{"compound": "bare W(110) slab", "system": "Cl atom (bonded to 3 W of the surface) of the adsorbed product of the step TiCl4 → TiCl3* + Cl*, surface concentration Γ = 0.88 nm⁻²", "method": "r2SCAN+rVV10", "remark": "the product may have lower forms", "shortest Cl–W bond length to the surface [Å]": 2.50, "Cl-W bond length to surface (max) [Å]": 2.57, "z − z(top heavy atom of the adsorbate-free surface) [Å]": 1.9}